Simulation summary

When La₂PtGa₃ (Pmm2, orthorhombic) is calculated with r2SCAN, the electrons per atom (filled shells, La 5d) is 1.9, the band centre from the Fermi level (filled shells, La 5d) is -2.24 eV, the electrons per atom (filled shells, La 4f) is 0.2, the band centre from the Fermi level (filled shells, La 4f) is -1.60 eV, the electrons per atom (filled shells, Pt 5d) is 8.9 and the band centre from the Fermi level (filled shells, Pt 5d) is -3.37 eV. When YCoRuGa₂ (I-4m2, tetragonal) is calculated with r2SCAN, the electrons per atom (filled shells, Y 4d) is 1.8, the band centre from the Fermi level (filled shells, Y 4d) is -2.40 eV, the electrons per atom (filled shells, Co 3d) is 7.9, the band centre from the Fermi level (filled shells, Co 3d) is -1.23 eV, the electrons per atom (filled shells, Ru 4d) is 7.5 and the band centre from the Fermi level (filled shells, Ru 4d) is -2.01 eV. We ran r2SCAN on AcGeSbO₆ (P-31c, trigonal) and found that its electrons per atom (filled shells, O 2p) is 5.0 and its band centre from the valence band top (filled shells, O 2p) is -1.92 eV. When GaAl₂Sb₃ (Cc, monoclinic) is calculated with r²SCAN+rVV10, the electrons per atom (filled shells, Sb 5p) is 3.5 and the band centre from the valence band top (filled shells, Sb 5p) is -2.71 eV. When ZnCrSF₅ (P1, triclinic) is calculated with r²SCAN+U, the electrons per atom (filled shells, F 2p) is 5.6 and the band centre from the valence band top (filled shells, F 2p) is -4.43 eV. When Ba₄SnGe (C2/c, monoclinic) is calculated with r2SCAN, the electrons per atom (filled shells, Ba 5p) is 6.0, the band centre from the Fermi level (filled shells, Ba 5p) is -14.27 eV, the electrons per atom (filled shells, Sn 5s) is 1.7, the band centre from the Fermi level (filled shells, Sn 5s) is -6.40 eV, the electrons per atom (filled shells, Sn 5p) is 4.3 and the band centre from the Fermi level (filled shells, Sn 5p) is -0.98 eV. We ran r²SCAN+rVV10 on RbK₃In₂I₆ (C2/m, monoclinic) and found that its electrons per atom (filled shells, In 5p) is 0.9, its electrons per atom (filled shells, I 5p) is 5.6 and its band centre from the valence band top (filled shells, I 5p) is -1.68 eV. When NbWO₅ (C2/c, monoclinic) is calculated with r²SCAN+U, the electrons per atom (filled shells, Nb 4d) is 2.5, the band centre from the valence band top (filled shells, Nb 4d) is -4.97 eV, the electrons per atom (filled shells, W 5d) is 3.2, the band centre from the valence band top (filled shells, W 5d) is -4.46 eV, the electrons per atom (filled shells, O 2p) is 4.9 and the band centre from the valence band top (filled shells, O 2p) is -3.76 eV. When In₅Ga₄Sn (Cm, monoclinic) is calculated with r2SCAN, the electrons per atom (filled shells, Ga 4p) is 1.9, the band centre from the Fermi level (filled shells, Ga 4p) is -3.61 eV, the electrons per atom (filled shells, Sn 5s) is 1.5, the band centre from the Fermi level (filled shells, Sn 5s) is -6.84 eV, the electrons per atom (filled shells, Sn 5p) is 2.4 and the band centre from the Fermi level (filled shells, Sn 5p) is -2.92 eV. When Y₂AgAuS₄ (P-6m2, hexagonal) is calculated with r²SCAN+rVV10, the electrons per atom (filled shells, Ag 4d) is 9.8, the band centre from the valence band top (filled shells, Ag 4d) is -3.16 eV, the electrons per atom (filled shells, Y 4d) is 1.7, the electrons per atom (filled shells, Au 5d) is 9.6, the band centre from the valence band top (filled shells, Au 5d) is -2.29 eV and the electrons per atom (filled shells, S 3p) is 4.8. We ran r2SCAN on CeIrGeH (P-6m2, hexagonal) and found that its electrons per atom (filled shells, Ge 4s) is 1.4, its band centre from the Fermi level (filled shells, Ge 4s) is -8.78 eV, its electrons per atom (filled shells, Ge 4p) is 2.7, its band centre from the Fermi level (filled shells, Ge 4p) is -2.82 eV, its electrons per atom (filled shells, H 1s) is 1.0 and its band centre from the Fermi level (filled shells, H 1s) is -6.59 eV. When Sc₁₃Sn₂ (P-1, triclinic) is calculated with r2SCAN, the electrons per atom (filled shells, Sc 3d) is 1.8, the band centre from the Fermi level (filled shells, Sc 3d) is -0.96 eV, the electrons per atom (filled shells, Sn 5s) is 1.4, the band centre from the Fermi level (filled shells, Sn 5s) is -7.86 eV, the electrons per atom (filled shells, Sn 5p) is 3.5 and the band centre from the Fermi level (filled shells, Sn 5p) is -2.57 eV. We ran r²SCAN+U on CuNiF5 (Immm) and found that its electrons per atom (filled shells, Cu 3d) is 8.6, its band centre from the valence band top (filled shells, Cu 3d) is -5.13 eV, its electrons per atom (filled shells, Ni 3d) is 8.1, its band centre from the valence band top (filled shells, Ni 3d) is -1.95 eV, its electrons per atom (filled shells, F 2p) is 5.7 and its band centre from the valence band top (filled shells, F 2p) is -2.54 eV. We ran r2SCAN on Mn₆FeZnN₂ (P4/mmm, tetragonal) and found that its electrons per atom (filled shells, N 2p) is 4.4 and its band centre from the Fermi level (filled shells, N 2p) is -6.65 eV. We ran r²SCAN+U on LuFe₂O₄ (P1, triclinic) and found that its electrons per atom (filled shells, O 2p) is 5.1 and its band centre from the valence band top (filled shells, O 2p) is -4.29 eV. When Pd₆GeAs₂ (P-62m, hexagonal) is calculated with r2SCAN, the electrons per atom (filled shells, As 4s) is 1.7, the band centre from the Fermi level (filled shells, As 4s) is -11.89 eV, the electrons per atom (filled shells, As 4p) is 3.5 and the band centre from the Fermi level (filled shells, As 4p) is -4.75 eV. We ran r2SCAN on K₆AmO₆ (R-3, rhombohedral) and found that its electrons per atom (filled shells, K 3p) is 5.9, its band centre from the valence band top (filled shells, K 3p) is -13.36 eV, its electrons per atom (filled shells, Am 6d) is 1.6, its band centre from the valence band top (filled shells, Am 6d) is -2.79 eV, its electrons per atom (filled shells, Am 5f) is 5.7 and its band centre from the valence band top (filled shells, Am 5f) is -1.71 eV. When Rb₂Pu(BO₃)₂ (R-3m, rhombohedral) is calculated with r²SCAN+U, the electrons per atom (filled shells, Rb 4p) is 5.9, the band centre from the valence band top (filled shells, Rb 4p) is -9.86 eV, the electrons per atom (filled shells, Pu 6d) is 1.5, the band centre from the valence band top (filled shells, Pu 6d) is -4.09 eV, the electrons per atom (filled shells, Pu 5f) is 4.7 and the band centre from the valence band top (filled shells, Pu 5f) is -1.54 eV. We ran r²SCAN+rVV10 on C16H24N6O6S2 (P-1) and found that its electrons per atom (filled shells, C 2p) is 2.8, its band centre from the valence band top (filled shells, C 2p) is -4.34 eV, its electrons per atom (filled shells, H 1s) is 0.6, its band centre from the valence band top (filled shells, H 1s) is -6.22 eV, its electrons per atom (filled shells, O 2p) is 4.9 and its band centre from the valence band top (filled shells, O 2p) is -3.04 eV. We ran r2SCAN on Pd₅ZnP (P4/mmm, tetragonal) and found that its electrons per atom (filled shells, Pd 4d) is 9.3, its band centre from the Fermi level (filled shells, Pd 4d) is -2.81 eV, its electrons per atom (filled shells, Zn 3d) is 10, its band centre from the Fermi level (filled shells, Zn 3d) is -6.77 eV, its electrons per atom (filled shells, P 3p) is 3.4 and its band centre from the Fermi level (filled shells, P 3p) is -5.18 eV. We ran r2SCAN on Na₃Ca₂PaO₆ (C2/m, monoclinic) and found that its electrons per atom (filled shells, Pa 6d) is 1.7, its band centre from the valence band top (filled shells, Pa 6d) is -2.43 eV, its electrons per atom (filled shells, Pa 5f) is 1.5, its band centre from the valence band top (filled shells, Pa 5f) is -1.16 eV, its electrons per atom (filled shells, O 2p) is 5.0 and its band centre from the valence band top (filled shells, O 2p) is -1.36 eV. We ran r2SCAN on Ti₂CoNiIr₂Al₂ (P-4m2, tetragonal) and found that its electrons per atom (filled shells, Ti 3d) is 2.9, its band centre from the Fermi level (filled shells, Ti 3d) is -2.95 eV, its electrons per atom (filled shells, Co 3d) is 7.8, its band centre from the Fermi level (filled shells, Co 3d) is -2.45 eV, its electrons per atom (filled shells, Ni 3d) is 8.9 and its band centre from the Fermi level (filled shells, Ni 3d) is -2.27 eV. We ran r²SCAN+rVV10 on TaPdSe5 (Cmcm) and found that its electrons per atom (filled shells, Pd 4d) is 8.8, its band centre from the Fermi level (filled shells, Pd 4d) is -3.71 eV, its electrons per atom (filled shells, Ta 5d) is 3.8, its electrons per atom (filled shells, Se 4p) is 4.3 and its band centre from the Fermi level (filled shells, Se 4p) is -3.13 eV. When Nb₂MoO₈ (P1, triclinic) is calculated with r2SCAN, the electrons per atom (filled shells, Nb 4d) is 2.5, the band centre from the valence band top (filled shells, Nb 4d) is -3.65 eV, the electrons per atom (filled shells, Mo 4d) is 3.3, the band centre from the valence band top (filled shells, Mo 4d) is -4.64 eV, the electrons per atom (filled shells, O 2p) is 4.8 and the band centre from the valence band top (filled shells, O 2p) is -2.60 eV. When C11H8Cl4N3ORe (P-1) is calculated with r²SCAN+rVV10, the electrons per atom (filled shells, N 2p) is 3.3, the band centre from the valence band top (filled shells, N 2p) is -5.70 eV, the electrons per atom (filled shells, H 1s) is 0.7, the band centre from the valence band top (filled shells, H 1s) is -6.28 eV, the electrons per atom (filled shells, Cl 3p) is 5.3 and the band centre from the valence band top (filled shells, Cl 3p) is -2.88 eV. When Ba₄CuSb₃O₁₂ (Im-3m, cubic) is calculated with r2SCAN, the electrons per atom (filled shells, Ba 5p) is 5.9, the band centre from the Fermi level (filled shells, Ba 5p) is -12.34 eV, the electrons per atom (filled shells, Cu 3d) is 9.6, the band centre from the Fermi level (filled shells, Cu 3d) is -0.82 eV, the electrons per atom (filled shells, Sb 5s) is 0.7 and the band centre from the Fermi level (filled shells, Sb 5s) is -9.57 eV. When NaAl(CN₂)₂ (Pbcn, orthorhombic) is calculated with r2SCAN, the electrons per atom (filled shells, Al 3p) is 1.0, the band centre from the valence band top (filled shells, Al 3p) is -5.80 eV, the electrons per atom (filled shells, C 2p) is 1.9, the band centre from the valence band top (filled shells, C 2p) is -4.83 eV, the electrons per atom (filled shells, N 2p) is 4.1 and the band centre from the valence band top (filled shells, N 2p) is -3.50 eV. We ran r²SCAN+U on Tb2CuGe4O12 (P-1) and found that its electrons per atom (filled shells, Tb 5d) is 1.1, its band centre from the valence band top (filled shells, Tb 5d) is -2.82 eV, its electrons per atom (filled shells, Cu 3d) is 9.2, its band centre from the valence band top (filled shells, Cu 3d) is -3.02 eV, its electrons per atom (filled shells, Ge 4s) is 0.5 and its band centre from the valence band top (filled shells, Ge 4s) is -7.40 eV. When La₂YAl₂ (P4/mbm, tetragonal) is calculated with r2SCAN, the electrons per atom (filled shells, Al 3p) is 2.3 and the band centre from the Fermi level (filled shells, Al 3p) is -1.16 eV. When Au₄In₂Bi₃ (C2/m, monoclinic) is calculated with r²SCAN+rVV10, the electrons per atom (filled shells, Bi 6s) is 1.9, the band centre from the Fermi level (filled shells, Bi 6s) is -10.96 eV, the electrons per atom (filled shells, Bi 6p) is 3.1 and the band centre from the Fermi level (filled shells, Bi 6p) is -3.10 eV. We ran r2SCAN on TaPd₁₂Zn₃ (P4/mmm, tetragonal) and found that its electrons per atom (filled shells, Ta 5d) is 3.6, its band centre from the Fermi level (filled shells, Ta 5d) is -3.42 eV, its electrons per atom (filled shells, Pd 4d) is 9.4, its band centre from the Fermi level (filled shells, Pd 4d) is -2.78 eV, its electrons per atom (filled shells, Zn 3d) is 10 and its band centre from the Fermi level (filled shells, Zn 3d) is -6.92 eV. When C14H10ClNO6 (P-1) is calculated with r²SCAN+rVV10, the electrons per atom (filled shells, C 2p) is 2.6, the band centre from the valence band top (filled shells, C 2p) is -5.23 eV, the electrons per atom (filled shells, H 1s) is 0.6, the band centre from the valence band top (filled shells, H 1s) is -6.75 eV, the electrons per atom (filled shells, O 2p) is 4.6 and the band centre from the valence band top (filled shells, O 2p) is -4.84 eV.